DFT results

Compound & Symmetry & System & Functional & Result \\
\hline
Ba2CoNaN & P4/mmm & - & DFT (r2SCAN) & density 4.884 g/cm³; mean distance to the nearest neighbour 2.595 Å; lattice constant a 5.947 Å; lattice constant c 3.562 Å; mean distance from the Na site to its 10 nearest neighbours 3.485 Å \\
InAl7As8 & Pmm2 & - & DFT (r2SCAN) & volume 23 Å³ per atom \\
V$_6$AlGa & No. 38 & on the lattice of Ta6AlGa & DFT (r2SCAN) & mean distance to the nearest neighbour 2.572 Å; mean distance from the V site to its 14 nearest neighbours 3.007 Å \\
MoF$_3$ & No. 221 & - & SCAN+rVV10 & calculated band gap 1.5 eV \\